Cs3KO (P63/mmc) by DFT (PBE) => density 2.27 g/cm³, energy above competing phases 13 meV/atom, cohesive energy 1.85 eV/atom, states at Fermi level 0.15 per eV per atom